## ordered Ga0.5In0.5Sb0.5As0.5 [No. 1]
PBEsol results
reflectance at 589 nm: 42.32 %
589 nm refractive index: 3.933
589 nm extinction coefficient: 1.715
193 nm refractive index: 0.805
193 nm extinction coefficient: 2.244

## Ta2TiNb3Pt2 [No. 5]
MS2 results
reflectance at 589 nm: 66.49 %
589 nm refractive index: 3.928
589 nm extinction coefficient: 4.754
193 nm refractive index: 1.664
193 nm extinction coefficient: 2.728

## HfZr2SiC4 [No. 156], substitutional lutetium impurity at the zirconium site (site 2 of 2), 12.5% Lu-doped
PBEsol results
reflectance at 589 nm: 40.93 %
589 nm refractive index: 3.973
589 nm extinction coefficient: 1.474
193 nm refractive index: 1.885
193 nm extinction coefficient: 2.244

## CsRbTc2F12 [R-3m]
PBEsol results
reflectance at 589 nm: 8.075 %
589 nm refractive index: 1.794
589 nm extinction coefficient: 0.001
193 nm refractive index: 1.516
193 nm extinction coefficient: 0.009

## PdAu3Cu4Sn4 [I4mm]
PBEsol results
reflectance at 589 nm: 73.52 %
589 nm refractive index: 1.890
589 nm extinction coefficient: 4.494
193 nm refractive index: 0.950
193 nm extinction coefficient: 1.835

## Sc4C3 [No. 220], substitutional molybdenum impurity at the scandium site, 1 of 16 replaced
TASK results
reflectance at 589 nm: 40.91 %
589 nm refractive index: 4.095
589 nm extinction coefficient: 1.326
193 nm refractive index: 2.030
193 nm extinction coefficient: 1.697

## Lu3AlN [No. 221]
MGGAC results
reflectance at 589 nm: 52.29 %
589 nm refractive index: 3.804
589 nm extinction coefficient: 2.969
193 nm refractive index: 1.263
193 nm extinction coefficient: 1.657

## Lu2NbVO8 [No. 119]
HSE06+BSE results
reflectance at 589 nm: 12.65 %
589 nm refractive index: 2.104